Calculated properties

amorphous In-Zn oxide (In:Zn = 5:1), O atom (bonded to 3 In and 1 Zn; 3.67 Å from the defect) at interstitial H (charge +1; as a hydroxyl; nearest metals In at 2.6 Å, In at 2.7 Å, In at 2.9 Å, In at 3.0 Å and In at 3.2 Å) / DFT (r2SCAN) (remark: such values missed their lab check; a learned potential made the glass) / oxygen-17 quadrupolar coupling C_Q: -2.15 MHz / EFG tensor asymmetry: 0.89
the reaction Hdmpd* → dmpd* + H* on Ru(10-15), Hdmpd: 2,4-dimethyl-1,3-pentadiene, dmpd: 2,4-dimethylpentadienyl / RPBE//rev-vdW-DF2 / forward activation barrier from the adsorbed reactant: 0.36 eV / transition-state energy relative to the gas-phase reactant: -1.20 eV